Simulation summary

1. AgRbBi2S4 (C2): HSE06 V/N 31.8 Å³/atom